HSE gives YGaO3 (C2/c) an a-axis lattice constant of 10.11 Å, a cell parameter along the b axis of 9.532 Å and a lattice constant c of 5.654 Å. MS-B86bl gives a N-for-As substitution (N_As) (site 2 of 3) in In8As7Sb (R3) (1 in 14) a calculated energy separation between the highest filled and lowest empty states of 0.030 eV. DFT-LDA gives Sn substituting for Y in Y2Ru2O7 (Fd-3m) (1 in 8) (remark: doubtful: the cells may be in different spin or electronic states, so their differences needn't come from the stated change) a near-Fermi-level density of states (DOS, window half-width ≈ 0.4 eV) of 0.645 states/eV per atom, a spin polarization near E_F of -1.19 %, a total magnetic moment per cell of 0.286 μ_B and a largest single-site spin moment (m_max) of 0.560 μ_B. GGA-PBEsol gives a neutral Al-on-vanadium antisite defect (Al_V) in AlVO4 (Pnc2) (24-atom cell, from the pure elements) a formation enthalpy of 2.45 eV. PBEsol+D3(BJ) gives a Ba2CdAsBi(100) slab (Cmc21) (4.7 Å film) an E_vac − E_VBM of 2.46 eV. HSE predicts that a Nb-for-vanadium substitution (Nb_V) (site 1 of 4) in V2O3F3 (P1) (1 in 12) has a calculated energy separation between the highest filled and lowest empty states of 3.065 eV, a total magnetic moment per cell of 6 μ_B and a largest single-site spin moment (m_max) of 0.794 μ_B. GGA-PBEsol gives a Zr2TaSiC4(11-20) slab (P3m1) (5.1 Å film) a surface energy per unit area of 1.77 J/m2. GGA-PBEsol gives Cs2MnI6 (Fm-3m) a volume per atom of 39.0 Å3/atom. AM05 predicts that a W-for-Hf substitution (W_Hf) in Hf2AsP (R-3m) (1 in 32) (remark: doubtful: it includes the strain energy of another functional's geometry) has an energy of substitution of 2.91 eV. GGA-PBEsol predicts that Al3InGa2Te6 (Cm) has a calculated band-gap energy of 0.00 eV. WC gives AlInO2 (I4mm) a volume per atom of 15.0 Å3/atom. r²SCAN predicts that an YHf5N6(010) slab (C2/m) (4.8 Å film) has a surface energy per unit area of 3.37 J/m2.